Relaxed structures from a DFT study of C2H5 adsorbed on Ru(0001) precovered with 4.9 I per nm²

They can include metastable forms and reference structures, such as a clean host or a free molecule. Learned potentials proposed many of the starting structures, and made any amorphous part.

A slab (C2H5I5Ru64), relaxed in rev-vdW-DF2 with the first 32 atoms held:
76
Lattice="10.8425 0 0 -5.4212 9.3898 0 0 0 25" pbc="T T F"
Ru 0 1.565 6
Ru 2.711 1.565 6
Ru 5.421 1.565 6
Ru 8.132 1.565 6
Ru -1.355 3.912 6
Ru 1.355 3.912 6
Ru 4.066 3.912 6
Ru 6.777 3.912 6
Ru -2.711 6.26 6
Ru 0 6.26 6
Ru 2.711 6.26 6
Ru 5.421 6.26 6
Ru -4.066 8.607 6
Ru -1.355 8.607 6
Ru 1.355 8.607 6
Ru 4.066 8.607 6
Ru 1.355 0.783 8.138
Ru 4.066 0.783 8.138
Ru 6.777 0.783 8.138
Ru 9.487 0.783 8.138
Ru 0 3.13 8.138
Ru 2.711 3.13 8.138
Ru 5.421 3.13 8.138
Ru 8.132 3.13 8.138
Ru -1.355 5.477 8.138
Ru 1.355 5.477 8.138
Ru 4.066 5.477 8.138
Ru 6.777 5.477 8.138
Ru -2.711 7.825 8.138
Ru 0 7.825 8.138
Ru 2.711 7.825 8.138
Ru 5.421 7.825 8.138
Ru -0.003 1.559 10.269
Ru 2.719 1.567 10.266
Ru 5.423 1.561 10.254
Ru 8.138 1.568 10.26
Ru -1.357 3.926 10.266
Ru 1.357 3.908 10.264
Ru 4.07 3.913 10.265
Ru 6.79 3.909 10.27
Ru -0.003 6.249 10.268
Ru -2.702 6.263 10.277
Ru 2.715 6.258 10.265
Ru 5.424 6.271 10.273
Ru -4.069 8.59 10.288
Ru -1.35 8.604 10.266
Ru 1.362 8.603 10.268
Ru 4.089 8.594 10.282
Ru 1.35 0.792 12.317
Ru 4.075 0.793 12.308
Ru 6.788 0.797 12.308
Ru 9.466 0.783 12.325
Ru 0 3.149 12.319
Ru 2.706 3.126 12.318
Ru 5.417 3.127 12.3
Ru 8.149 3.141 12.338
Ru -1.362 5.466 12.318
Ru 1.345 5.479 12.319
Ru 4.07 5.475 12.333
Ru 6.79 5.476 12.34
Ru -2.696 7.825 12.349
Ru -0.011 7.82 12.328
Ru 2.712 7.798 12.322
Ru 5.442 7.855 12.422
I 8.066 1.578 14.593
I 1.351 2.41 14.576
I 5.447 4.561 14.564
C 5.283 8.115 14.591
I -1.301 8.757 14.565
I 1.9 6.618 14.687
H 4.498 7.365 14.755
H 4.814 9.093 14.759
H -3.799 7.07 15.416
C -4.465 7.92 15.627
H -3.844 8.819 15.732
H 5.913 7.737 16.614

A slab (C2H5I5Ru64), relaxed in rev-vdW-DF2 with the first 32 atoms held:
76
Lattice="10.8425 0 0 -5.4212 9.3898 0 0 0 25" pbc="T T F"
Ru 0 1.565 6
Ru 2.711 1.565 6
Ru 5.421 1.565 6
Ru 8.132 1.565 6
Ru -1.355 3.912 6
Ru 1.355 3.912 6
Ru 4.066 3.912 6
Ru 6.777 3.912 6
Ru -2.711 6.26 6
Ru 0 6.26 6
Ru 2.711 6.26 6
Ru 5.421 6.26 6
Ru -4.066 8.607 6
Ru -1.355 8.607 6
Ru 1.355 8.607 6
Ru 4.066 8.607 6
Ru 1.355 0.783 8.138
Ru 4.066 0.783 8.138
Ru 6.777 0.783 8.138
Ru 9.487 0.783 8.138
Ru 0 3.13 8.138
Ru 2.711 3.13 8.138
Ru 5.421 3.13 8.138
Ru 8.132 3.13 8.138
Ru -1.355 5.477 8.138
Ru 1.355 5.477 8.138
Ru 4.066 5.477 8.138
Ru 6.777 5.477 8.138
Ru -2.711 7.825 8.138
Ru 0 7.825 8.138
Ru 2.711 7.825 8.138
Ru 5.421 7.825 8.138
Ru 0.001 1.556 10.271
Ru 2.713 1.565 10.255
Ru 5.424 1.564 10.255
Ru 8.135 1.558 10.265
Ru -1.356 3.931 10.285
Ru 1.358 3.913 10.264
Ru 4.075 3.914 10.268
Ru 6.791 3.908 10.269
Ru -2.691 6.263 10.287
Ru -0.006 6.253 10.27
Ru 2.715 6.256 10.264
Ru 5.419 6.266 10.277
Ru -4.068 8.593 10.272
Ru -1.351 8.604 10.266
Ru 1.359 8.601 10.273
Ru 4.085 8.599 10.263
Ru 1.339 0.774 12.321
Ru 4.071 0.802 12.296
Ru 6.78 0.785 12.314
Ru 9.483 0.756 12.329
Ru 0.013 3.126 12.304
Ru 2.707 3.121 12.315
Ru 5.425 3.128 12.312
Ru 8.145 3.099 12.333
Ru 1.359 5.481 12.322
Ru 4.071 5.48 12.335
Ru 6.775 5.489 12.324
Ru -0.026 7.823 12.349
Ru 2.732 7.795 12.32
Ru 5.428 7.833 12.32
Ru -1.375 5.457 12.414
Ru -2.715 7.838 12.354
H -2.247 4.056 14.521
C -1.561 4.919 14.529
I 8.11 1.286 14.623
I 1.373 2.354 14.573
I 5.451 4.63 14.576
I -1.402 8.87 14.566
H -0.567 4.504 14.747
I 1.951 6.662 14.68
H -2.892 6.393 15.494
C -1.98 5.812 15.69
H -1.178 6.505 15.981
H -2.18 5.177 16.574

A slab (C2H5I5Ru64), relaxed in rev-vdW-DF2 with the first 32 atoms held:
76
Lattice="10.8425 0 0 -5.4212 9.3898 0 0 0 25" pbc="T T F"
Ru 0 1.565 6
Ru 2.711 1.565 6
Ru 5.421 1.565 6
Ru 8.132 1.565 6
Ru -1.355 3.912 6
Ru 1.355 3.912 6
Ru 4.066 3.912 6
Ru 6.777 3.912 6
Ru -2.711 6.26 6
Ru 0 6.26 6
Ru 2.711 6.26 6
Ru 5.421 6.26 6
Ru -4.066 8.607 6
Ru -1.355 8.607 6
Ru 1.355 8.607 6
Ru 4.066 8.607 6
Ru 1.355 0.783 8.138
Ru 4.066 0.783 8.138
Ru 6.777 0.783 8.138
Ru 9.487 0.783 8.138
Ru 0 3.13 8.138
Ru 2.711 3.13 8.138
Ru 5.421 3.13 8.138
Ru 8.132 3.13 8.138
Ru -1.355 5.477 8.138
Ru 1.355 5.477 8.138
Ru 4.066 5.477 8.138
Ru 6.777 5.477 8.138
Ru -2.711 7.825 8.138
Ru 0 7.825 8.138
Ru 2.711 7.825 8.138
Ru 5.421 7.825 8.138
Ru 8.147 1.548 10.259
Ru 0.003 1.564 10.264
Ru 2.718 1.561 10.28
Ru 5.427 1.563 10.265
Ru -1.346 3.912 10.259
Ru 1.361 3.912 10.268
Ru 4.072 3.914 10.275
Ru 6.769 3.905 10.272
Ru -2.706 6.268 10.266
Ru 0.002 6.259 10.265
Ru 2.72 6.261 10.274
Ru 5.429 6.267 10.276
Ru -4.049 8.598 10.277
Ru -1.368 8.601 10.264
Ru 1.367 8.602 10.262
Ru 4.072 8.601 10.295
Ru 1.346 0.793 12.322
Ru 4.088 0.779 12.33
Ru 6.79 0.777 12.302
Ru 9.499 0.788 12.339
Ru 0.006 3.133 12.316
Ru 8.14 3.127 12.287
Ru 2.733 3.154 12.332
Ru -1.367 5.469 12.321
Ru 1.336 5.488 12.314
Ru 4.075 5.476 12.326
Ru 6.789 5.468 12.318
Ru -0.016 7.815 12.295
Ru 2.691 7.819 12.344
Ru 5.433 7.825 12.34
Ru 5.411 3.101 12.353
Ru -2.752 7.848 12.389
H 5.46 7.999 14.358
C -3.122 8.093 14.508
I 5.587 1.275 14.623
I 0.001 1.675 14.587
I 8.165 4.575 14.563
I 1.177 7.046 14.572
I 3.603 4.309 14.706
H -2.906 9.14 14.764
H -2.334 7.478 14.973
C 6.342 7.688 15.01
H 6.232 6.607 15.159
H 6.077 8.195 15.957
